Computed values

formula & symmetry & method & mean imaginary part of the interband dielectric function from 800 to 2500 nm \\
\hline
AgMgCaGe2 & I-4m2 & r²SCAN & 8.1 \\